Computed values

r2SCAN+U run on Sr3V0.5Ti1.5O7 (space group #139), random solid solution finished: ΔEf = -3.31 eV atom⁻¹
DFT-HSE06 run on MnRb2Te2(130) slab (space group #72), Rb termination above a half-occupied layer of Te and RbTe, from the bulk band edges finished: valence band maximum below the vacuum level = 3.80 eV
DFT-r2SCAN run on NbxTa1−xAl3 (x = 0.75) (space group #139), random solid solution finished: ΔEf = -0.45 eV atom⁻¹
DFT-HSE06 run on zirconium germanate (ZrGeO4) (space group #141), (110) slab, 2 O termination above ZrGe, from the bulk band edges finished: electron affinity χ = 2.90 eV
r2SCAN with HSE06 band edges run on Ga27As26N (space group P1), Si on Ga's site, site 1a at 0.26 0.52 0.93, in the growth that favours it most finished: energy of defect formation with the Fermi level at the gap centre = 2.06 eV
DFT-r2SCAN run on Fe3Ga2(01-15) slab (space group #166), Fe3Ga2 termination above Fe3Ga2 finished: Fe magnetic moment (topmost sites, within atomic spheres) = 2.75 μB
r2SCAN with HSE06 band edges run on Th2O(PO4)2 (space group Cmce), C on O's site, site 16g at 0.17 0.18 0.42, in the growth that favours it most (remark: further charges may be stable) finished: defect formation energy ΔHD,q (q = +4, EF = EV) = -4.95 eV, defect formation energy ΔHD,q (q = +3, EF = EV) = -2.81 eV, defect formation energy ΔHD,q (q = +2, EF = EV) = -1.37 eV, defect formation energy ΔHD,q (q = +1, EF = EV) = 1.31 eV, defect formation energy ΔHD,q (q = 0, EF = EV) = 4.66 eV, defect formation energy ΔHD,q (q = -1, EF = EV) = 8.23 eV
r2SCAN with HSE06 band edges run on tin(II) oxide carbodiimide (Sn2O(CN2)) (space group #56), S_N center, in equilibrium with the host's decomposition products (remark: further charges may be stable) finished: energy of defect formation with the Fermi level at the gap centre = 2.47 eV
DFT-r2SCAN run on CrGaO6Sn(100) slab (space group #102), 3 O termination above GaCrSn finished: half the trace of the surface stress tensor (tensile positive) = 0.0 N/m
DFT-HSE06 run on quartz (silica) (space group #154), K_i–Hf_Si pair finished: association energy for p-type limit, EF = Ev (energy cost of separating the pair) = 0.27 eV, association energy for EF = Ev + Eg/2 (energy cost of separating the pair) = 0.26 eV
r2SCAN with HSE06 band edges run on Mg2SeS (space group R-3m), N on Se's site, in the growth that favours it most (remark: further charges may be stable) finished: energy of defect formation with the Fermi level at the gap centre = 0.92 eV
r2SCAN+U run on FeO11P3 (space group #15) finished: net spin moment = 0.00 μB/atom
DFT-r2SCAN run on RbBa2(N3)5 (space group P2/c), (10-2) surface, ending in N over RbN, from the bulk band edges finished: valence band maximum below the vacuum level = 5.81 eV
r2SCAN+rVV10 run on Ba2ZnAsN (space group P21/m), (100) surface, ending in BaN over Ba, from the bulk band edges finished: electron affinity χ = 1.19 eV
DFT-r2SCAN run on CePd2Si2 (space group #139), isolated Ni solute atom (remark: it replaces Pd; with a chemical potential of -1.18 eV for the replaced atom) finished: E_sol relative to the pure solute element = -0.68 eV
r2SCAN with HSE06 band edges run on ordered Hg0.5Zn0.5S (space group #31), Al_Zn center finished: ε(0/+1) − Ev = 1.48 eV, Ec − ε(0/+1) = 0.01 eV
DFT-r2SCAN run on Co4Ga(121) slab (space group #87), Co4Ga termination above Co4Ga finished: Co magnetic moment (topmost sites, within atomic spheres) = 1.92 μB
DFT-HSE06 run on LiAlSi (space group F-43m), (100) surface, ending in half a plane of Si over LiAl, from the bulk band edges finished: electron affinity χ = 4.45 eV
DFT-r2SCAN run on calcium pyrovanadate (Ca2V2O7) (space group #2), (001) slab, O termination above O and O, from the bulk band edges finished: electron affinity χ = 5.34 eV
r2SCAN with HSE06 band edges run on melilite-type barium magnesium disilicate, Al_Mg center finished: ε(0/+1) − Ev = 5.85 eV, Ec − ε(0/+1) = 0.42 eV, ε(-1/0) − Ev = 5.98 eV, Ec − ε(-1/0) = 0.29 eV
DFT-r2SCAN run on GeYZn(0001) slab (space group #194), Y termination above Zn and, on the other side, Zn termination above Ge finished: average surface formation energy = 1.52 J m-2, average isotropic surface stress (positive = tensile) = 0.4 N/m
DFT-HSE06 run on krauskopfite (BaSi2O4(OH)2·2H2O), (010) slab, H (out of O2H) termination above H, OH, O, H, SiOH, 2 O (out of O2H) and BaO, from the bulk band edges finished: electron affinity χ = 0.65 eV
r2SCAN+rVV10 run on BaS4Sm2(001) slab (space group #62), S termination above S and Ba, from the bulk band edges (remark: 4f levels left out) finished: valence band maximum below the vacuum level = 6.02 eV
DFT-r2SCAN run on lead titanate (PbTiO3) (space group #13), (010) slab, Pb termination above 2 O and Ti finished: surface energy = 0.54 J m-2